Calculated properties

compound & symmetry & theory & energy of formation [eV per atom] \\
\hline
monoclinic Tl$_2$RbBSe$_3$ & No. 14 & r²SCAN+rVV10 & -0.62 \\
tetragonal Cu$_2$TiSi$_2$ & No. 139 & r²SCAN+rVV10 & -0.31 \\
tetragonal ZrPbBa$_2$O$_6$ & No. 125 & DFT-r2SCAN & -2.76 \\
rhombohedral BeRbBr$_3$ & No. 160 & DFT-r2SCAN & -1.50 \\
trigonal Ga$_3$Co$_2$ & No. 164 & DFT-r2SCAN & -0.16 \\
Na3F5 & P-3m1 & DFT-r2SCAN & -2.19 \\
GaO & Pnnm & r²SCAN+rVV10 & -1.75 \\
hexagonal NbPbSe$_2$ & No. 194 & r²SCAN+rVV10 & -0.84 \\
monoclinic scandium monocarbide (ScC) & No. 12 & DFT-r2SCAN & -0.54 \\
orthorhombic potassium gallium hydride (KGaH$_4$) & No. 62 & DFT-r2SCAN & -0.26 \\
BaCaF4 & Cmc21 & DFT-r2SCAN & -4.14 \\
rhombohedral Al$_2$Cu$_4$Ni & No. 166 & DFT-PBEsol & -0.26 \\